Q: What does HSE06-D3(BJ)//r2SCAN+rVV10 give for the etch step (*O)SiF3 + NF3(g) → *ONF2 + SiF4(g) (NF3 breaking the last Si-O back bond; once the site has reacted with 1 HF) on amorphous SiO2 with 4.1 F per nm² (at the Si that starts bonded to F at 1.56, F at 1.57, F at 1.57 and O at 1.61 Å, whose 1.61 Å bond breaks, 1.45 nm² cell) (remark: one edge is a state of the slab's back; one patch of a glass that a learned potential made; one site of one small amorphous model; the surface is metastable, as it has a lower form)?
A: The calculated initial thin-slab band gap including surface states is 7.63 eV, the vacuum-aligned HOMO level of the starting slab is -9.85 eV, the energy of the lowest unoccupied state of the initial slab, referenced to vacuum is -2.22 eV, the calculated E$_g$ of the thin slab at the TS, surface states included is 1.14 eV, the calculated thin-slab band gap including surface states after the reaction step and removal of any gaseous product is 7.17 eV and the highest occupied energy level of the slab relative to vacuum after the reaction step and removal of any gaseous product is -9.48 eV.